Calculated properties

[PBEsol] tetragonal Li3Cl2I(100) [I4/mmm], 5.8 Å film (remark: doubtful: the cell's symmetry or starting geometry may have kept it from a lower structure): IP = 4.70 eV
[LDA] vacancy-ordered double perovskite cesium hexachlorostannate(111) [Fm-3m], 17.9 Å film: IP = 6.90 eV
[r2SCAN] GaAlNAs [P3m1], (11-20) surface, 5.3 Å film: IP = 5.23 eV
[LDA] cubic tin germanide SnGe(110) [F-43m], 8.8 Å film, hydrogen-capped: IP = 4.57 eV
[PBEsol] zinc blende aluminum phosphide(110) [F-43m], 7.7 Å film: IP = 5.78 eV
[PBEsol] GaS, sheet: IP = 6.25 eV
[r2SCAN+rVV10] rhombohedral YNaAsBr(11-20) [R3m], 4.1 Å film: IP = 4.41 eV
[r2SCAN+D4] trigonal In6AsP2Sb3(10-10) [P31m], 20.1 Å film: IP = 4.70 eV